| formula | symmetry | functional | result |
|---|---|---|---|
| tantalum gallium nitride (Ta3GaN) | Cmcm | PBEsol | volume 14.1 Å3/atom |
| NiBi4 intermetallic | P4/nbm | optB86b-vdW | calculated electronic band gap 0.00 eV |